Simulation summary

* C4 La1 Ni2 Y1 in Pmm2, No. 25: PBEsol density of states within about 0.4 eV of the Fermi level 0.380 states/eV per atom
* B2 MgY, (110) slab, t_film = 13.4 Å: PBE mean distance to the nearest neighbour 3.252 Å, distance between the film's outermost nuclei 10.90 Å, shortest distance between two atoms 3.206 Å
* Al1 As1 In2 Sb2 in P3m1, No. 156, (11-20) slab, t_film = 9.0 Å: PBE electron affinity 3.98 eV
* Al8 Cu2 Ir1 Pt1 in C222, No. 21: PBEsol density of states within about 0.4 eV of the Fermi level 0.394 states/eV per atom
* Li1 Sc1 Sn1 in F-43m, No. 216, neutral Sn monovacancy, calculated in a cell of 24 atoms: PBE density of states within about 0.4 eV of the Fermi level 0.411 states/eV per atom
* Cd2SeTe in P3m1, (11-20) surface, 4.5 Å film: PET-OMat-S (machine-learned potential) surface energy 0.15 J/m2
* Al6 Co1 Ni3 Ru2 in Cmmm, No. 65, (010) slab, t_film = 18.7 Å: PBE density of states within about 0.2 eV of the Fermi level 0.428 states/eV per atom
* Ti (titanium) in Fm-3m, No. 225, (111) slab, t_film = 19.0 Å: vdW-DF-cx density of states within about 0.2 eV of the Fermi level 1.828 states/eV per atom
* PbSnSe3 in R3m: vdW-DF-cx (remark: doubtful: it includes the strain energy of another functional's geometry) energy of formation -0.42 eV/atom
* ordered Sn0.5Ge2Si0.5N4 in Pm, No. 6: PET-OMAD-S (machine-learned potential) bulk modulus 141 GPa
* S4 Sb1 V1 in P-6m2, No. 187, substitutional Ge impurity at the Sb site, substitution level 1/4: PBE+D3(BJ) substitution energy -0.32 eV
* Cd1 Cl1 H1 O1 in P63mc, No. 186, neutral Cd monovacancy, calculated in a cell of 32 atoms: PBEsol net spin moment of the cell 2 μB, largest spin moment on one atom 0.156 μB
* orthorhombic lanthanum cuprate, substitutional Ag impurity at the Cu site, substitution level 1/4: PBE lattice constant a 5.575 Å, lattice constant b 12.98 Å, lattice constant c 5.763 Å, mean distance from the doped site to its 4 nearest neighbours 2.169 Å, change in volume per atom 6.370 %
* ordered Ga0.2Al0.8Sb in Imm2, No. 44, (100) slab, t_film = 6.5 Å: PBE+D3(BJ) electron affinity 4.61 eV
* In1 N3 Sc2 in P21/m, No. 11, (100) slab, t_film = 11.1 Å: PBEsol mean distance to the nearest neighbour 2.151 Å, distance between the film's outermost nuclei 9.771 Å, shortest distance between two atoms 1.995 Å
* 2H-WSSe in P63mc, No. 186: PBE+D3(BJ) mean electron mass 0.47 m_e
* ilmenite cadmium metastannate, (11-20) slab, t_film = 11.0 Å: PBEsol ionization energy 6.89 eV
* Ge2 N4 Sn1 in R3m, No. 160: r²SCAN mean electron mass 0.13 m_e
* C54-titanium disilicide, (110) slab, t_film = 8.2 Å: r2SCAN+D3(BJ) work function 4.01 eV; vs lab value: TiSi2 (Fddd): work function 3.95 eV
* Ga4 Ni3 in C2/m, No. 12: PBEsol shortest distance between two atoms 2.389 Å
* inverse Heusler Fe2NiSi, (110) slab, t_film = 5.9 Å: PBE density of states within about 0.2 eV of the Fermi level 0.740 states/eV per atom, spin polarisation near the Fermi level -25.19 %, largest spin moment on one atom 2.953 μB
* Mn1 W3 in R-3m, No. 166, (0001) slab, t_film = 5.3 Å: LDA surface energy 3.55 J/m2
* LiFeAs in P4/nmm, (100) surface, 5.7 Å film: revPBE density of states within about 0.2 eV of the Fermi level 0.849 states/eV per atom, spin polarisation near the Fermi level -29.94 %, largest spin moment on one atom 2.091 μB
* CuBr2 in C2/m, sheet, 1 layer: PBEsol+D3(BJ) work function 5.78 eV
* Rb2SnBr3Cl3 in Fmm2: PBE mean distance from Br to its nearest neighbour 2.641 Å
* As1 Ca2 H1 in P4/mmm, No. 123, neutral As interstitial, 32-atom supercell, elemental reference states: PBE (remark: doubtful: it includes the strain energy of another functional's geometry) defect formation energy 1.70 eV
* NiO (nickel oxide) in R-3m, No. 166, substitutional Au impurity at the Ni site, -3% biaxial strain in the (0001) plane, 1/14 doping: PBE lattice constant a 2.881 Å, lattice constant c 7.695 Å, mean distance from the doped site to its 6 nearest neighbours 2.323 Å, change in volume per atom 2.807 %
* IrO2 (iridium oxide) in P42/mnm, No. 136, (110) slab, t_film = 6.3 Å: PBEsol mean distance to the nearest neighbour 1.950 Å, distance between the film's outermost nuclei 5.644 Å, shortest distance between two atoms 1.928 Å
* PdSe2 in Pa-3, (100) surface, 12.4 Å film: PET-OMat-S (machine-learned potential) surface energy 0.20 J/m2
* Al1 O3 Y1 in P3m1, No. 156, (11-20) slab, t_film = 6.6 Å: HSE06@PBE calculated band gap 5.16 eV
* geikielite (MgTiO3) in R-3, (0001) surface, 4.6 Å film: GLLB-SC calculated smallest direct gap 6.090 eV; vs lab value: bulk MgTiO3 (R-3): band gap 3.7 eV (298 K)
* Mg2 Zn1 in C2/c, No. 15: PBE density of states within about 0.2 eV of the Fermi level 0.312 states/eV per atom